Calculated properties

Calculations on a (001)-oriented Pd<sub>4</sub>LaGe<sub>2</sub> surface (P4<sub>2</sub>/mnm, no. 136) (9.8 Å thick film) with r²SCAN yield a DOS near E<sub>F</sub> (about ±0.2 eV) of 0.685 states/eV per atom.
With PBEsol, we obtain for the (101) surface of Fe5AlSi4 (P4/mmm) (8.1 Å film) a DOS near E<sub>F</sub> (about ±0.2 eV) of 0.542 states/eV per atom, a spin polarisation of the electronic states near the Fermi level of -17.99 % and a largest on-site spin moment of 2.254 Bohr magnetons.
With PBEsol, we obtain for a slab cut parallel to the (010) plane of In<sub>6</sub>Mg<sub>5</sub>Sr (~7 Å thick ({110} of the parent tetragonal lattice), outermost In replaced by Al) (remark: doubtful) a DOS near E<sub>F</sub> (about ±0.2 eV) of 0.554 states/eV per atom.
With optB86b-vdW, we obtain for InAuHf (P-6m2, no. 187) a DOS near E<sub>F</sub> (about ±0.2 eV) of 0.566 states/eV per atom and a mean Fermi velocity ⟨v<sub>F</sub>⟩ of 4.820 10⁵ m/s.
With PBEsol, we obtain for a (100) film of SrIrNiSb2 (about 11 Å thick (on the ordered crystal's own axes), with Ru for the outermost Ir) a DOS near E<sub>F</sub> (about ±0.2 eV) of 0.713 states/eV per atom.
Calculations on a (110)-oriented BiZr surface (P4/nmm, no. 129) (11.2 Å thick film) with LDA yield a DOS near E<sub>F</sub> (about ±0.2 eV) of 0.569 states/eV per atom.
With HISS, we obtain for a (11-20)-oriented Cu<sub>3</sub>NiCo surface (R3m, no. 160) (3.7 Å thick film) a DOS near E<sub>F</sub> (about ±0.2 eV) of 0.229 states/eV per atom, a spin polarisation of the electronic states near the Fermi level of -5.39 % and a largest on-site spin moment of 2.292 Bohr magnetons.
With HSE06, we obtain for Ni2CuIn (I-4m2) a DOS near E<sub>F</sub> (about ±0.2 eV) of 0.368 states/eV per atom and a mean Fermi velocity ⟨v<sub>F</sub>⟩ of 7.932 10⁵ m/s.